{"compound": "cubic Ge1 Sc4 Te3", "space_group": "Pm-3m", "system": "under biaxial strain of +2% in the (001) plane", "method": "LAK", "electronic density of states near the Fermi level (within about 0.2 eV) [states/eV per atom]": 0.509, "strain energy [meV atom⁻¹]": 8.809, "average in-plane stress (σ_xx + σ_yy)/2 (tensile > 0) [GPa]": 3.020}
{"compound": "YV2Ru3", "space_group": "P4/mmm", "system": "at 9 GPa", "method": "DFT (PBEsol)", "volume per atom [Å³/atom]": 14.5}